Calculated properties

YPd2Si2 (I4/mmm), r2SCAN structure by PBEsol => ballistic conductance per unit area across the (001) plane 0.825 ×10¹⁵ S/m², ballistic conductance per unit area across the (100) plane 0.569 ×10¹⁵ S/m², ballistic conductance per unit area across the (110) plane 0.551 ×10¹⁵ S/m², ballistic conductance per unit area across the (101) plane 0.631 ×10¹⁵ S/m², ballistic conductance per unit area across the (111) plane 0.580 ×10¹⁵ S/m²
B + I system (two neutral atoms in free space), lowest electronic state found, relative to the separate atoms by scalar-relativistic PBE0 (remark: not checked against measurements) => interaction energy ΔE_int at 1.8 Å -2.613 eV, interaction energy ΔE_int at 2 Å -3.622 eV
dissociation of an isolated RhOF molecule into RhO and F⁻ upon capture of a free electron by r2SCAN-D4//ωB97X-D3(BJ) (remark: not checked against measurements) => thermodynamic energy threshold E_thr at 0 K 0.87 eV
reactant complex of the gas-phase reaction HfCpCl3 + Si(OH)(OSiH3)3 → Hf(OSi(OSiH3)3)Cl3 + CpH, singlet; second reactant: a molecular model of a lone silanol; surface modeled: silica by ωB97X-D3(BJ) => length of the Hf–C bond that is cleaved in the reaction 2.46 Å, Mayer bond order (MBO) of the Hf–C bond cleaved during the reaction 1.93, length of the H–O bond that is cleaved in the reaction 0.97 Å, Mayer bond order (MBO) of the H–O bond cleaved during the reaction 0.86, Hf–O distance (bond formed in the reaction) 2.30 Å, Hf-O MBO (bond formed on reaction) 0.37
adsorbed iridium cluster of 4 atoms on clean MgO(100), unreacted with the surface by PBEsol (remark: the same calculation in r2SCAN+rVV10 missed its lab check; the flat form isn't level) => energy of the heaped or upright form less the flat-lying form -1.16 eV
bare W(110) surface, reaction Mo(CO)6 → Mo(CO)5* + CO* at a full inhibitor layer of hexanethiol (bound by HexSH → C6H13S* + ½ H2; 6.1 per nm²), 1.48 nm² cell, gas at 10 Pa by transition-state theory on r2SCAN+rVV10 (remark: not checked against measurements; from a constrained structure, not a true saddle; other bonds change too; the final products' energy is unknown; the inhibitors move aside, over an unknown barrier; the top may be a constrained point on the way into the layer; with estimated vibrations) => log10 of the net rate per site in s⁻¹ at 150 °C, ignoring competing reactions -31.5, log10 of the net rate per site in s⁻¹ at 250 °C, ignoring competing reactions -26.0, log10 of the net rate per site in s⁻¹ at 350 °C, ignoring competing reactions -22.2
P on In's site near the interface of Al2O3 on In-terminated InP(001), 0.9 Å into the InP from interface 1, the upper cation-terminated (001) face of InP against Al2O3, at a site bonded to 3 O + 2 P by HSE06 (remark: one site in one model; one charge is only metastable; a charge may be bound only by the small cell; this method missed its lab check) => Fermi level position above the InP VBM where the stable charge state changes between -1 and -2 1.51 eV, distance below the InP CBM of the Fermi level at which charge states -1 and -2 have equal formation energy -0.19 eV, thermodynamic transition level ε(-1/-2) relative to the valence band maximum of amorphous Al₂O₃ 3.24 eV, Ec − E(-1/-2), amorphous Al₂O₃ 2.20 eV
bare Cu(111) surface, reaction C6H6 → C6H5* + H* (by C-H scission), 0.88 nm² cell, gas at 10 Pa by transition-state theory on r2SCAN+rVV10 (remark: this method missed its lab check on sticking probabilities; assumes that the H is carried off) => log10 of the net rate per site in s⁻¹ at 150 °C, ignoring competing reactions -6.1, log10 of the net rate per site in s⁻¹ at 250 °C, ignoring competing reactions -4.6, log10 of the net rate per site in s⁻¹ at 350 °C, ignoring competing reactions -3.5, log10 of the net rate per site in s⁻¹ at 450 °C, ignoring competing reactions -2.7
rock-salt lanthanum monosulfide by PBEsol + Boltzmann transport with electron-phonon scattering (remark: the same calculation in r2SCAN missed its lab check; without dispersion, so weakly bound layers or chains may lie too far apart) => phonon-limited electrical resistivity at 295 K 13.8 μΩ-cm, electron mean free path λ at 295 K, from the ρλ product and the phonon-limited resistivity 8.02 nm
gaseous CHF2CF2CH2F, name: 1,1,2,2,3-pentafluoropropane by r2SCAN-D4//ωB97X-D3(BJ) => IE_ad 10.80 eV
hydrogen interstitial in the subsurface region of RuAl(100) (Al-terminated), 1.4 H atoms/nm², most stable site 2.15 to 4.3 Å deep by RPBE on rescaled rev-vdW-DF2 geometries (remark: the same calculation in rev-vdW-DF2 missed its lab check on pure metals) => absorption energy per H atom with respect to H₂ gas (negative when exothermic) 0.53 eV, energy with respect to surface-adsorbed H 0.68 eV
dicobalt hexacarbonyl tert-butylacetylene adsorbed on a free monolayer of WSe2, coverage 0.66 per nm², intact by HSE06-D3//r2SCAN+rVV10 (remark: not checked against measurements) => energy of adsorption, negative when adsorption is favorable -1.23 eV